Q: What does r²SCAN and r²SCAN+rVV10 give for BaLaAuSeS2 (space group Cmcm)?
A: The highest polar LO phonon frequency is 264 cm-1.